First-principles data

compound, theory, remark, result
"hexagonal BN (0001) on a tetragonal Bi2O2Se (112) substrate, fit 2", r2SCAN+rVV10, -, work of separation per unit area 0.360 J m⁻²; closest atomic contact across the interface 3.18 Å; interfacial dipole -0.303 eV
I4/mmm In(101) on Imma Zn2SnO4(010) [spinel (110)], r2SCAN+rVV10, -, closest atomic contact across the interface 2.12 Å; interfacial dipole -0.707 eV
orthorhombic Pd7Se4 (100) on an orthorhombic AlGaN2 (100) [wurtzite (11-20)] substrate, r2SCAN+rVV10, this method failed a lab check: work of separation, work of separation per unit area 1.81 J m⁻²
"P6/mmm LaCu2(0001) on Fm-3m SrO(100), fit 2", r2SCAN+rVV10 with HSE06 band edges, this method failed a lab check: a barrier's change between two metals on one substrate, electron Schottky barrier 1.44 eV; hole Schottky barrier 3.33 eV
"rhombohedral Al2O3 (0001) on a β-TeO3 (0001) substrate, fit 2", r2SCAN+rVV10, -, work of separation per unit area 3.04 J m⁻²; closest atomic contact across the interface 1.79 Å; interfacial dipole 0.0807 eV
PtTa on amorphous ZrO2, r2SCAN meta-GGA, a learned potential made the glass; this method failed a lab check: effective work function on HfO₂, effective work function 4.17 eV
NaCl-type KH (100)/tetragonal PbTiO3 (100) heterojunction, r2SCAN+rVV10 with HSE06 band edges, -, E_v(KH) - E_v(PbTiO3) -0.411 eV; E_c(KH) - E_c(PbTiO3) 1.24 eV
"P-3m1 PtSe2(0001) on Fm-3m Li2Se(111), fit 2", r2SCAN+rVV10, -, closest atomic contact across the interface 2.90 Å; interfacial dipole 0.465 eV